First-principles data

SrFeRhAs$_2$ (I$\bar{4}$m2, No. 119), (1 0 0)-oriented surface, t$_{film}$ = 7.9 Å by LDA → average DOS within approximately ±0.2 eV of the Fermi level 0.740 states/eV per atom, spin polarization around the Fermi energy -51.41 %, largest atomic spin magnetic moment 2.036 μ_B
ZrSeTe (P6$_3$mc, No. 186) by HSE06+D3(BJ) (remark: doubtful: it includes the strain energy of another functional's geometry) → E$_f$ -1.26 eV per atom
Cs2Rb2OAt2 (I4/mmm), (100) surface, 14.2 Å film by HSE06 → E$_{vac}$ − E$_{VBM}$ 3.40 eV
W$_5$CrN$_6$ (P3m1, No. 156) by LDA → average DOS within approximately ±0.4 eV of the Fermi level 0.641 states/eV per atom, spin polarization around the Fermi energy 5.13 %, largest atomic spin magnetic moment 1.645 μ_B
Ni3Sn-type Ti$_3$In, point defect Na$_{\mathrm{Ti}}$, substituted fraction x = 1/18 by r2SCAN → a 5.928 Å, cell parameter along the c axis 4.795 Å, avg. dopant–NN distance (12 neighbors) 3.003 Å, atomic volume change ΔΩ/Ω$_0$ 1.488 %
phi-AgIn$_2$ (I4/mcm, No. 140), (1 0 0)-oriented surface, t$_{film}$ = 13.6 Å by r²SCAN+SOC (remark: doubtful: it includes the strain energy of another functional's geometry) → surface formation energy 0.66 J m⁻²
Nb$_5$Mo (Cmmm, No. 65), (0 1 0)-oriented surface, t$_{film}$ = 13.7 Å by r2SCAN (remark: doubtful: it includes the strain energy of another functional's geometry) → surface formation energy 2.25 J m⁻²
Pd$_3$Sb$_2$ (Ibam, No. 72), (0 1 0)-oriented surface, t$_{film}$ = 21.7 Å by LDA (remark: doubtful: it includes the strain energy of another functional's geometry) → surface formation energy 0.83 J m⁻²
WIrRh (P21/m), (010) surface, 10.8 Å film by r²SCAN+SOC → vacuum work function 5.10 eV
Zr$_3$Fe$_2$Rh (P4/mmm, No. 123), (1 0 1)-oriented surface, t$_{film}$ = 12.0 Å by PBEsol → net spin moment 0.11 Bohr magnetons per atom
NbAu2 (Cmmm) by r2SCAN → a 4.661 Å, unit-cell parameter b 8.075 Å, cell parameter along the c axis 2.742 Å, density 15.66 g/cc, mean nearest-neighbor separation 2.708 Å, mean interatomic distance between niobium and its 14 nearest neighbouring atoms 2.981 Å
Cu2CdSiSe2Te2 (Fmm2), Ag substituting for Cu, 25% Ag by DD-r²SCANH+SOC → calculated widest gap in the density of states around E$_F$ 1.070 eV, calculated HOMO-LUMO energy gap ΔE$_{HL}$ 1.070 eV
scheelite-type CsTcO4 (I41/a), (100) surface, 9.0 Å film by SOGGA → E$_{vac}$ − E$_{VBM}$ 7.12 eV
Co$_2$NiAl (I$\bar{4}$m2, No. 119), (1 0 0)-oriented surface, t$_{film}$ = 7.3 Å by r2SCAN → average DOS within approximately ±0.2 eV of the Fermi level 0.761 states/eV per atom, spin polarization around the Fermi energy -56.78 %, largest atomic spin magnetic moment 1.967 μ_B
CaNi$_2$Ga$_2$ (P4/nmm, No. 129), (1 0 0)-oriented surface, t$_{film}$ = 4.1 Å by HISS → calculated band gap E$_g$ 0.00 eV
RbNaHgF6 (P312), neutral Rb interstitial, 27-atom cell by PBEsol (remark: doubtful: the average over energy may be far from the value at the Fermi level itself, and can even change the other way) → average DOS within approximately ±0.4 eV of the Fermi level 0.591 states/eV per atom
NbPt$_6$Sn (P4/mmm, No. 123), neutral point defect H$_{\mathrm{i}}$, cell size N$_{atoms}$ = 32 by HSE12s → average DOS within approximately ±0.4 eV of the Fermi level 0.444 states/eV per atom
CrP$_4$ (C2/c, No. 15), (0 0 1)-oriented surface, t$_{film}$ = 5.3 Å by HSE06 (remark: doubtful: the cells may be in different spin or electronic states, so their differences needn't come from the stated change) → vacuum work function 5.25 eV
Ta$_4$Pt$_5$Zn (P4/mmm, No. 123) by HSE06 → calculated band gap E$_g$ 0.00 eV
KCd2F5 (Immm), (100) surface, 3.5 Å film by r2SCAN → surface formation energy 0.41 J m⁻²
Cs2SrPb2Se4 (C2/m) by r2SCAN → average volume per atom 37.1 Å3/atom
Y2SbTe (R-3m), neutral Sb vacancy, 28-atom cell, from the pure elements by r2SCAN → defect formation energy 3.92 eV
NbW$_4$Mo (C2/m, No. 12) by r²SCAN+SOC → average DOS within approximately ±0.2 eV of the Fermi level 0.370 states/eV per atom
Fe$_7$Ni$_2$ (P$\bar{3}$m1, No. 164), (0001)-oriented surface, t$_{film}$ = 7.3 Å by PBEsol → average DOS within approximately ±0.2 eV of the Fermi level 1.336 states/eV per atom, spin polarization around the Fermi energy -51.99 %, largest atomic spin magnetic moment 2.790 μ_B